DFT results

## chalcopyrite AgGaS₂
PBEsol, with HSE06's band energies results
percentage of n-type resistivity due to acoustic-phonon scattering, rounded to the nearest 5%: 0.00 %
electron momentum relaxation time: 56 fs
μn from full matrix elements, maximum over axes: 500 cm²/Vs
magnitude of the Seebeck coefficient at an electron concentration of 10¹⁸ cm⁻³ in that model: 250 uV/K
DOS effective mass m*d of electrons with HSE06 band energies: 0.19 m₀
ab-plane electron mobility μe for tetragonal, trigonal or hexagonal symmetry: 470 cm²/Vs

## chalcopyrite AgAlSe2 (space group I-42d)
PBEsol, with HSE06's band energies results
percentage of n-type resistivity due to acoustic-phonon scattering, rounded to the nearest 5%: 5 %
electron momentum relaxation time: 61 fs
μn from full matrix elements, maximum over axes: 650 cm²/Vs
magnitude of the Seebeck coefficient at an electron concentration of 10¹⁸ cm⁻³ in that model: 240 uV/K
DOS effective mass m*d of electrons with HSE06 band energies: 0.17 m₀
ab-plane electron mobility μe for tetragonal, trigonal or hexagonal symmetry: 580 cm²/Vs